Calculated properties

[MACE-MPA-0 (machine-learned potential)] Ti4MnAg3 [P4/mmm]: bulk modulus = 114 GPa